Calculated properties

formula	case	theory	remark	result
o-Hf0.5Zr0.5O2 (Pca2₁, polar)	(101) layer under equibiaxial strain of 0%, one Hf16Zr16O64 special quasi-random cell, domain-wall-free switching through Pbcm with oxygen displaced across the cation layers	DFT-PBEsol	not checked against measurements	ΔEsw (switching barrier) 157.8 meV per formula unit; spontaneous polarization Ps (half the switched charge along c) 66.9 μC cm⁻²
polar Pca2₁ HfO2 containing Lu on 6.25% of cation sites together with compensating O-site vacancies on 1.56% of O sites	(001) film under 0% biaxial strain, one quasirandom Hf30Lu2O63 supercell, lowest of the unconstrained polarization-reversal paths found, 32 f.u. reversed	r2SCAN+rVV10	not checked against measurements; the path passes a structure below both polar states	ΔEsw (switching barrier) 33.8 meV per formula unit
polar orthorhombic (Pca21) HfO2 with Sn on 6.25% of the cation sites	(001) film at +2% biaxial strain, one quasi-random Hf30Sn2O64 cell, uniform polarization reversal with the polar and spacer layers swapping roles	DFT-PBEsol	not checked against measurements	ΔEsw (switching barrier) 10.1 meV per formula unit; energy of the switched state relative to the initial state, with the dopant sites unchanged 0.0 meV per formula unit; spontaneous polarization Ps (half the switched charge along c) 43.9 μC cm⁻²
wurtzite ZnO with Co on 4.17% of the cation sites	stress-free, one quasi-random Zn46Co2O48 cell, lowest unconstrained path found for polarization reversal in 48 formula units	r2SCAN+rVV10	not checked against measurements; a structure has almost no gap, so the k-mesh may be too coarse	ΔEsw (switching barrier) 66.3 meV per formula unit
Pca21 Hf0.5Zr0.5O2 with S replacing 6.25% of the anions	no applied stress, one quasirandom Hf16Zr16O60S4 supercell, lowest-energy route found for polarity inversion of 32 f.u., path unconstrained	DFT-PBEsol	not checked against measurements; the path passes a structure below both polar states	ΔEsw (switching barrier) 19.1 meV per formula unit
Zn-Zr co-doped wurtzite GaN with 8.33% Zn and 8.33% Zr on the cation sites	(0001) film under +2% biaxial strain, one quasirandom Ga40Zn4Zr4N48 supercell, lowest of the unconstrained polarization-reversal paths found, 48 f.u. reversed	DFT-r2SCAN	not checked against measurements	ΔEsw (switching barrier) 90.3 meV per formula unit
wurtzite Al0.75Sc0.25N with As on 2.08% of the anion sites	stress-free, one quasi-random Al36Sc12N47As cell, uniform polarization reversal through the layered hexagonal structure	DFT (LDA)	not checked against measurements	ΔEsw (switching barrier) 121.0 meV per formula unit; energy of the switched state relative to the initial state, with the dopant sites unchanged 14.9 meV per formula unit; spontaneous polarization Ps (half the switched charge along c) 113.0 μC cm⁻²
o-ZrO2 (Pca2₁, polar)	(011) film, ε_biax = -2%, homogeneous ferroelectric switching with a tetragonal intermediate structure	r2SCAN+rVV10	not checked against measurements	ΔEsw (switching barrier) 37.1 meV per formula unit; spontaneous polarization Ps (half the switched charge along c) 57.9 μC cm⁻²; spontaneous polarization in the film thickness direction 41.7 μC cm⁻²
Sc/W co-substituted Pca2₁ ZrO2 (Sc on 12.5% of cation sites, W on 6.25% of cation sites)	zero stress, single Zr26Sc4W2O64 SQS, homogeneous polarization switching via Pbcm, O ions crossing the cation planes	r2SCAN+rVV10	not checked against measurements	ΔEsw (switching barrier) 143.6 meV per formula unit; energy of the switched state relative to the initial state, with the dopant sites unchanged -0.6 meV per formula unit; spontaneous polarization Ps (half the switched charge along c) 70.3 μC cm⁻²
polar orthorhombic (Pca21) HfO2 with Ti on 12.5% of the cation sites	(001) layer under equibiaxial strain of +2%, one Hf28Ti4O64 special quasi-random cell, domain-wall-free switching through Pbcm with oxygen displaced across the cation layers	DFT (LDA)	not checked against measurements	ΔEsw (switching barrier) 139.6 meV per formula unit; energy of the switched state relative to the initial state, with the dopant sites unchanged 0.5 meV per formula unit; spontaneous polarization Ps (half the switched charge along c) 73.1 μC cm⁻²
polar orthorhombic (Pca21) HfO2 with Sc on 6.25% of the cation sites and compensating vacancies on 1.56% of the O sites	(111) film at -3% biaxial strain, one quasi-random Hf30Sc2O63 cell, lowest unconstrained path found for polarization reversal in 32 formula units	r2SCAN+rVV10	not checked against measurements; the path passes a structure below both polar states	ΔEsw (switching barrier) 24.0 meV per formula unit
B-La co-doped wurtzite AlN with 12.5% B and 12.5% La on the cation sites	no applied stress, one quasirandom Al36B6La6N48 supercell, lowest-energy route found for polarity inversion of 48 f.u., path unconstrained	DFT (LDA)	not checked against measurements	ΔEsw (switching barrier) 36.0 meV per formula unit